First-principles data

Task: estimate the r²SCAN ΔSCF result for an In atom (neighbours O at 2.09, 2.22, 2.24, 2.30 and 2.45 Å; H at 1.79 Å; nearest metal In at 3.11 Å; 1.79 Å from the defect) at an O vacancy holding two H (charge 0; as two H on metals; the missing O was bonded to 3 In and 1 Zn; nearest metals In at 2.0 Å, In at 2.5 Å, Zn at 2.5 Å, In at 2.7 Å and In at 2.8 Å) in amorphous In-Ga-Zn oxide (In:Ga:Zn = 5:1:3) (remark: not checked against measurements; a learned potential made the glass; includes a lasting rearrangement of the glass).
Answer: core-level In 3d binding-energy shift (relative to its element's mean in the defect-free film) 0.06 eV